crystal	space group	case	theory	remark	result
TaTi₄C₅ (tantalum titanium carbide)	No. 87	neutral C vacancy (VC) (next to 2 Ta and 4 Ti), 30-atom supercell, referenced to the pure elements	r2SCAN	-	defect formation energy 1.00 eV
Mg₂Cu₃Zn intermetallic	No. 194	neutral Zn antisite on the Cu site (ZnCu), 36-atom supercell	r2SCAN	-	mean density of states in a window of roughly ±0.4 eV centred on E_F 0.319 states/eV per atom
Mg₃Zn₈Sn intermetallic	No. 156	-	r2SCAN+D3(BJ)-ATM	-	mean density of states in a window of roughly ±0.4 eV centred on E_F 0.267 states/eV per atom
ordered Mg₀.₁₂₅Cd₀.₁₂₅Zn₀.₇₅Se	No. 115	neutral Se vacancy (VSe) (next to 1 Cd and 3 Zn), 32-atom supercell, referenced to the pure elements	PBEsol	-	defect formation energy 3.02 eV
NbIr8	I4/mmm	(100) surface, 8.2 Å film	TM	doubtful: it includes the strain energy of another functional's geometry	surface formation energy 3.64 J/m^2
Mg4ZnGa	P4/mmm	-	PET-OMat-S (machine-learned potential)	-	enthalpy of formation -0.07 eV/atom
ordered In₀.₂Ga₀.₈P	No. 160	(112̄0)-oriented surface, slab thickness = 5.9 Å	LDA	doubtful: it includes the strain energy of another functional's geometry	surface formation energy 0.98 J/m^2
La₄AgGa intermetallic	No. 124	Hf on the La site (HfLa), 1-in-16 replacement	r2SCAN	-	lattice parameter a 7.922 Å; unit-cell parameter c 5.596 Å; mean dopant-site bond length (CN = 11) 3.419 Å; change in average atomic volume -2.286 %